Simulation summary

We ran PBEsol on HSE06 geometries on a Pb-for-Zr substitution (Pb_Zr) in monoclinic ZrO2 (charge -1, spin 1/2, about C1 symmetry, nucleus: O with 2 Zr at 1.99 to 2.10 Å and 1 Pb at 2.17 Å, 2.17 Å from the atom with the most spin) (remark: this charge is never the stable one) and found that its isotropic ¹⁷O hyperfine coupling a is -48.5 MHz, its axial ¹⁷O hyperfine coupling b (A∥ = a + 2b) is -15.3 MHz, its quadrupole coupling eQVzz/h of ¹⁷O is -1.95 MHz and its net spin on the atom (in its Voronoi cell) is 0.098 electrons.
We ran PBEsol on HSE06 geometries on the Ba-S pair (Ba_Hf–S_O) in monoclinic HfO2 (charge +1, spin 1/2, on the O site with 3 Hf at a mean 2.08 Å, about C1 symmetry, nucleus: O with 1 S at 2.02 Å and 3 Hf at 2.14 to 2.22 Å, 2.02 Å from the atom with the most spin) (remark: this charge is never the stable one) and found that its isotropic ¹⁷O hyperfine coupling a is -28.7 MHz, its axial ¹⁷O hyperfine coupling b (A∥ = a + 2b) is -25.7 MHz, its quadrupole coupling eQVzz/h of ¹⁷O is -3.58 MHz and its net spin on the atom (in its Voronoi cell) is 0.161 electrons.
When the Ca-H pair (Ca_Al–H_i) in corundum (Al2O3) (charge -1, spin 1/2, about C1 symmetry, nucleus: O with 4 Al at 1.86 to 1.98 Å and 1 H at 2.06 Å, 2.06 Å from the atom with the most spin, the lower in isotropic coupling's size of 2 such) is calculated with r2SCAN on HSE06 geometries (remark: this charge is never the stable one; in a test radical the isotropic part was over 25% off the all-electron value), the isotropic ¹⁷O hyperfine coupling a is -39.4 MHz and the axial ¹⁷O hyperfine coupling b (A∥ = a + 2b) is -9.15 MHz.
We ran DD-PBE0 on HSE06 geometries on a Sb-for-Hf substitution (Sb_Hf) in hafnium zirconium oxide HfZrO4 (space group Pc) (polar orthorhombic phase, Hf and Zr in alternate (001) planes, charge 0, spin 1/2, about C1 symmetry, nucleus: O with 2 Zr at 2.16 to 2.27 Å, 1 Sb at 2.17 Å and 1 Hf at 2.25 Å, 2.17 Å from the atom with the most spin) (remark: this charge is never the stable one) and found that its isotropic ¹⁷O hyperfine coupling a is -77.1 MHz, its axial ¹⁷O hyperfine coupling b (A∥ = a + 2b) is -18.5 MHz, its quadrupole coupling eQVzz/h of ¹⁷O is -2.47 MHz and its net spin on the atom (in its Voronoi cell) is 0.117 electrons.